a-InGaZnO4 cooled at a rate of 3 × 10¹² K/s, O atom (bonded to 1 In, 1 Ga and 2 Zn; 3.25 Å from the defect) at an O vacancy (charge +2; the missing O was bonded to 2 In, 1 Ga and 1 Zn; nearest metals In at 2.3 Å, Zn at 2.4 Å, In at 2.4 Å, Ga at 2.7 Å and Zn at 3.2 Å)
functional: r2SCAN
remark: not checked against measurements; a learned potential made the glass; without the cell's charged background, about 0.2 eV higher per unit of positive charge; with the core hole its sign may differ
initial-state O 1s core-level binding energy shift relative to the O average in the defect-free film: 0.27 eV
initial-state O 1s core-level binding energy shift relative to the same atom in the defect-free structure: 0.40 eV

amorphous In-Zn oxide (In:Zn = 2:1), O atom (bonded to 2 In and 1 Zn; 3.09 Å from the defect) at interstitial H (charge +1; as a hydroxyl; nearest metals In at 2.4 Å, In at 2.7 Å, In at 2.8 Å, In at 2.9 Å and In at 3.3 Å)
functional: r2SCAN
remark: not checked against measurements; a learned potential made the glass; without the cell's charged background, about 0.2 eV higher per unit of positive charge; with the core hole its sign may differ
initial-state O 1s core-level binding energy shift relative to the O average in the defect-free film: -0.64 eV
initial-state O 1s core-level binding energy shift relative to the same atom in the defect-free structure: 0.07 eV

Ga2O3 in the amorphous state, O atom (bonded to 3 Ga; to 4 Ga without the defect; 1.92 Å from the defect) at an O vacancy (charge 0; the missing O was bonded to 3 Ga; nearest metals Ga at 1.2 Å, Ga at 1.9 Å, Ga at 2.5 Å, Ga at 3.3 Å and Ga at 3.4 Å)
functional: r2SCAN
remark: not checked against measurements; a learned potential made the glass; includes a lasting rearrangement of the glass; with the core hole its sign may differ
initial-state O 1s core-level binding energy shift relative to the O average in the defect-free film: 0.63 eV
initial-state O 1s core-level binding energy shift relative to the same atom in the defect-free structure: 0.54 eV

In-Ga-Zn oxide (amorphous, 3:1:2 metal atomic ratio), O atom (bonded to 1 In and 3 Zn; 2.64 Å from the defect) at interstitial H (charge -1; as H on metal; nearest metals Ga at 1.6 Å, In at 2.2 Å, Zn at 3.2 Å, Zn at 3.3 Å and Zn at 3.3 Å)
functional: r2SCAN
remark: not checked against measurements; a learned potential made the glass; usually not the lowest form at this charge; without the cell's charged background, about 0.2 eV higher per unit of positive charge; with the core hole its sign may differ
initial-state O 1s core-level binding energy shift relative to the O average in the defect-free film: 0.40 eV
initial-state O 1s core-level binding energy shift relative to the same atom in the defect-free structure: 0.05 eV

amorphous oxide of Ga and Zn in the atomic ratio 2:1, O atom (neighbours Ga at 1.86 Å (which has 4 O), Zn at 1.95 Å (5 O), Ga at 2.03 Å (4 O), Ga at 2.09 Å (5 O); 3.92 Å from the defect) at an O vacancy holding two H (charge 0; as two H on metals; the missing O was bonded to 3 Ga; nearest metals Ga at 1.9 Å, Ga at 2.0 Å, Ga at 2.4 Å, Ga at 3.3 Å and Ga at 3.4 Å)
functional: r2SCAN
remark: not checked against measurements; a learned potential made the glass; with the core hole its sign may differ
initial-state O 1s core-level binding energy shift relative to the O average in the defect-free film: 0.15 eV
initial-state O 1s core-level binding energy shift relative to the same atom in the defect-free structure: 0.51 eV

In-Ga-Zn oxide (amorphous, 3:1:1 metal atomic ratio), O atom (bonded to 2 In and 1 Ga; 3.35 Å from the defect) at an O vacancy (charge +2; the missing O was bonded to 3 In; nearest metals In at 2.1 Å, In at 2.2 Å, In at 2.3 Å, In at 3.2 Å and In at 3.3 Å)
functional: r2SCAN
remark: not checked against measurements; a learned potential made the glass; without the cell's charged background, about 0.2 eV higher per unit of positive charge; with the core hole its sign may differ
initial-state O 1s core-level binding energy shift relative to the O average in the defect-free film: 0.35 eV
initial-state O 1s core-level binding energy shift relative to the same atom in the defect-free structure: 0.23 eV

In-Ga-Zn oxide (amorphous, 2:1:3 metal atomic ratio), O atom (bonded to 1 In, 1 Ga and 2 Zn; 2.64 Å from the defect) at an O vacancy holding two H (charge +2; as one H on metal and a hydroxyl; the missing O was bonded to 1 In and 3 Zn; nearest metals Zn at 1.7 Å, Zn at 2.2 Å, Zn at 2.2 Å, In at 2.5 Å and Zn at 3.0 Å)
functional: r2SCAN
remark: not checked against measurements; a learned potential made the glass; without the cell's charged background, about 0.2 eV higher per unit of positive charge; with the core hole its sign may differ
initial-state O 1s core-level binding energy shift relative to the O average in the defect-free film: 0.71 eV
initial-state O 1s core-level binding energy shift relative to the same atom in the defect-free structure: 0.39 eV

amorphous oxide of In and Zn in the atomic ratio 1:1, O atom (bonded to 4 In; 2.57 Å from the defect) at an O vacancy holding one H (charge +1; as H on metal; the missing O was bonded to 3 In and 1 Zn; nearest metals Zn at 2.0 Å, In at 2.2 Å, In at 2.2 Å, In at 2.7 Å and Zn at 3.3 Å)
functional: r2SCAN
remark: not checked against measurements; a learned potential made the glass; without the cell's charged background, about 0.2 eV higher per unit of positive charge; with the core hole its sign may differ
initial-state O 1s core-level binding energy shift relative to the O average in the defect-free film: 0.60 eV
initial-state O 1s core-level binding energy shift relative to the same atom in the defect-free structure: 0.26 eV